{"compound": "Sn₄Ge₃", "space_group": "P1", "system": "neutral Ge vacancy (site 1 of 6), supercell of 28 atoms, under tin-rich conditions", "method": "PBEsol", "remark": "doubtful: a label or description may not fit the structure that was computed", "E_form [eV]": 1.13}
{"compound": "InB4P5", "space_group": "Cm", "system": "neutral P vacancy (next to 3 B), 30-atom cell, from the pure elements", "method": "r²SCAN", "E_form [eV]": 1.71}
{"compound": "Ti3W3Al2C4", "space_group": "P3m1", "system": "neutral W vacancy (site 2 of 3), 48-atom cell, from the pure elements", "method": "PET-OMat-S (machine-learned potential)", "E_form [eV]": 0.14}
{"compound": "ScFeAl₅", "space_group": "P4/mmm", "system": "neutral Sc-on-Al antisite defect (12-fold site), 28 atoms per supercell, pure elements as reference", "method": "rSCAN", "remark": "doubtful: it includes the strain energy of another functional's geometry", "E_form [eV]": 1.25}
{"compound": "Y6RhIn2", "space_group": "P-62m", "system": "neutral Y-on-In antisite, 27-atom cell, from the pure elements", "method": "PBEsol", "E_form [eV]": 1.33}
{"compound": "Hg3Zn5S4Te4", "space_group": "Pm", "system": "neutral Hg vacancy (next to 4 S), 32-atom cell, from the pure elements", "method": "PBEsol", "remark": "doubtful", "E_form [eV]": 1.63}
{"compound": "ordered InP₀.₁₂₅As₀.₃₇₅Sb₀.₅", "space_group": "Pm", "system": "neutral As vacancy (site 3 of 3), 32 atoms per supercell, pure elements as reference", "method": "MACE-MPA-0+D3(BJ) (machine-learned potential)", "E_form [eV]": 1.47}
{"compound": "La₂Ni₃AuAs₄", "space_group": "P4̄m2", "system": "neutral As vacancy (site 3 of 3), 40 atoms per supercell, pure elements as reference", "method": "PBEsol", "E_form [eV]": 1.32}
{"compound": "Pd4Ag3Te", "space_group": "I4/mmm", "system": "neutral Pd vacancy, 32-atom cell, from the pure elements", "method": "PBEsol", "E_form [eV]": 0.70}
{"compound": "Cd3ZnS2Te2", "space_group": "Pmm2", "system": "neutral Cd vacancy (next to 4 Te), 32-atom cell, from the pure elements", "method": "r²SCAN", "E_form [eV]": 2.44}
{"compound": "Ru4FeAl5", "space_group": "P4/mmm", "system": "neutral Al-on-Ru antisite (8-fold site), 40-atom cell, from the pure elements", "method": "PBEsol", "remark": "doubtful", "E_form [eV]": 0.00}
{"compound": "SrBi₂O₆", "space_group": "P6₃/mcm", "system": "neutral Bi vacancy, 36 atoms per supercell, pure elements as reference", "method": "MACE-MPA-0 (machine-learned potential)", "E_form [eV]": 9.43}
{"compound": "Ca₂Ni₃CuSi₂", "space_group": "P3m1", "system": "neutral N in an interstitial position, 32 atoms per supercell, pure elements as reference", "method": "r²SCAN", "remark": "doubtful", "E_form [eV]": -0.12}
{"compound": "ZrTaIr₂", "space_group": "P4/mmm", "system": "neutral Ir vacancy, 32 atoms per supercell, pure elements as reference", "method": "r²SCAN+SOC", "remark": "doubtful: it includes the strain energy of another functional's geometry", "E_form [eV]": 2.54}
{"compound": "In₆Ga₂N₅As₃", "space_group": "P3m1", "system": "neutral O in an interstitial position, 48 atoms per supercell, pure elements as reference", "method": "BEEF-vdW", "remark": "doubtful: it includes the strain energy of another functional's geometry", "E_form [eV]": -2.79}
{"compound": "Hg₇Se₂Te₅", "space_group": "Cm", "system": "neutral Se vacancy (site 1 of 2), 42 atoms per supercell, pure elements as reference", "method": "PBEsol", "E_form [eV]": 1.47}